## O vacancy near the interface of HfO2/SiO2 on Si(110), 0.2 Å deep in a-SiO2 from interface 1 with the top (110) surface of Si, 2-fold Si-coordinated site
r2SCAN meta-GGA results
remark: one site in one model; one charge is only metastable; the same calculation in HSE06 missed its lab check
(+1/0) charge transition level above the Si VBM: -2.70 eV
(0/-1) charge transition level above the Si VBM: 2.69 eV

## HZO [P21, no. 4], potassium replacing zirconium, alloy with an ordered atomic arrangement
HSE06 hybrid DFT results
remark: a charge may not be stable
ZPL (e⁻ capture at q = -2): 4.22 eV
relaxation energy for electron capture in charge state -2: 1.63 eV
average vibrational quantum for electron capture by a centre of charge -2: 65 meV
lower limit of the Huang-Rhys parameter for electron capture at q = -2: 25.3
configuration-coordinate crossing-point barrier for electron capture by the -2 charge state: 1.03 eV
photoluminescence peak energy for radiative recombination of a conduction-band electron with the defect in charge state -2: 2.59 eV

## an extra Ti atom in organosilicate glass (SiCOH) with CH2 as a quarter of its bridges, mean over cells' lowest sites
r2SCAN+rVV10 on r2SCAN geometries results
remark: not checked against measurements; the glass is a bond-switching model; inside a band
(3+/2+) defect level above the top of the valence band: -0.43 eV

## clean rutile TiO2(110) slab, ordered monolayer of the carboxylic acid C7HF5O2 (R-COOH → RCOO* + H*, R = pentafluorophenyl, H* on a surface anion), grafting density 3.49 molecules/nm², 2 per simulation cell
r2SCAN+rVV10 on rev-vdW-DF2 geometries results
remark: not checked against measurements; sensitive to the slab's thickness
reaction energy per molecule relative to the uncoated surface and gas-phase molecules (negative = favorable): -2.26 eV

## reactant complex of the gas-phase ligand exchange Ru(CH3)Cp(CO)2 + AlCl3 → RuCpCl(CO)2 + Al(CH3)Cl2, singlet state
ωB97X-D3(BJ) results
r_Al–C (bond formed during the reaction): 4.21 Å
MBO of the Al–C bond that forms in the reaction: 0.00

## monoclinic P21/c Hf0.5Zr0.5O2 co-doped with La (6.25%) and W (3.12%) on the cation sublattice, zero stress, one Zr15Hf14La2WO64 special quasirandom structure (SQS)
r2SCAN+rVV10 results
mass density: 7.867 g/cm³
effective polar-mode frequency: 329 cm⁻¹

## slab model of the tetragonal Hf0.5Zr0.5O2 (101) surface (P42/nmc, free-standing, 6 cation layers), indexed on a 3.6 × 3.6 × 5.2 Å cell, Hf and Zr in alternate planes, bare, doped with 1 Ta for Hf and 1 N for O per 45 Å² cell, dopants in the outermost cation layer
r2SCAN+rVV10 results
remark: not checked against measurements; the doped film is only metastable
mean CN_eff(Ta): 5.4
average bond length d_avg at the Ta site: 2.002 Å
average Bader effective charge of Ta: 2.91 e
average number of cations bonded to N: 4
average bond length d_avg at the N site: 2.120 Å
average Bader effective charge of N: -1.67 e

## (111) surface of aluminum, initially bare, with 7.3 oxygen atoms added per square nanometer, recoil ejection of AlO from the surface, collective kick of the AlO unit (shared ligands in) along the surface normal, outward, 8 Al–Al, 1 Al–O and 2 O–Al bonds to the surface, Al at −0.70 Å relative to the highest atom, 0.83 nm² cell, 0 K
PBEsol on r2SCAN geometries results
remark: the same calculation in r2SCAN missed its lab check on differences between elements' cohesive energies
single-point removal energy of neutral AlO with no geometry optimization: 7.90 eV